Computed values

cubic diamond (C), interstitial nitrogen atom, net spin 1 μB at charge 0 and 0 μB at charge -1
functional: DD-r²SCAN
remark: such values missed their lab check
emission bandwidth at 0 K for electron capture by a center of charge 0: 0.18 eV
emission linewidth at 0 K for hole capture by the -1 charge state: 0.18 eV

4H-SiC, complex of phosphorus substituting for silicon and phosphorus substituting for carbon, on the hexagonal site of C and the quasi-cubic site of Si, net spin 1 μB at charge +1 and 0 μB at charge 0
functional: r2SCAN
remark: one charge is never the lowest (negative U); such values missed their lab check
emission linewidth at 0 K for hole capture by the 0 charge state: 0.51 eV

AlN, sodium substituting for aluminum, net spin 1 μB at charge -1 and 0 μB at charge -2
functional: r2SCAN
remark: such values missed their lab check
emission bandwidth at 0 K for electron capture by a center of charge -1: 0.55 eV
emission linewidth at 0 K for hole capture by the -2 charge state: 0.39 eV

monoclinic HfO2 [P2_1/c], complex of indium substituting for hafnium and fluorine substituting for oxygen, on the O site with 3 Hf neighbours at a mean 2.08 Å, net spin 1 μB at charge -1 and 0 μB at charge -2
functional: HSE06
remark: one charge is never the lowest (negative U); it has rearranged away from the named sites; one vibration describes it poorly; the host also self-traps holes; such values missed their lab check
emission linewidth at 0 K for hole capture by the -2 charge state: 0.45 eV

cubic In2O3, osmium substituting for indium, on the In site with 6 O neighbours at a mean 2.18 Å, net spin 3 μB at charge +2 and 2 μB at charge +1
functional: HSE06
remark: the host also self-traps holes; such values missed their lab check
emission linewidth at 0 K for hole capture by the +1 charge state: 0.46 eV

low quartz (SiO2), complex of tin substituting for silicon and fluorine substituting for oxygen, net spin 0 μB at charge +1 and 1 μB at charge 0, in a metastable form at charge +1
functional: r2SCAN
remark: it has rearranged away from the named sites; such values missed their lab check
emission bandwidth at 0 K for electron capture by a center of charge +1: 0.55 eV
emission linewidth at 0 K for hole capture by the 0 charge state: 0.55 eV

diamond-cubic Ge [Fd-3m], In on Ge's site next to a vacancy of Ge, net spin 1 μB at charge -2 and 0 μB at charge -3
functional: HSE06
remark: it has rearranged away from the named sites; depends on the cell's size; such values missed their lab check
emission bandwidth at 0 K for electron capture by a center of charge -2: 0.05 eV
emission linewidth at 0 K for hole capture by the -3 charge state: 0.05 eV

Si, complex of a silicon interstitial and a substitutional antimony impurity, net spin 1 μB at charge +2 and 0 μB at charge +1
functional: DD-r²SCAN
remark: it has rearranged away from the named sites; the pair isn't bound at some charges; such values missed their lab check
emission bandwidth at 0 K for electron capture by a center of charge +2: 0.12 eV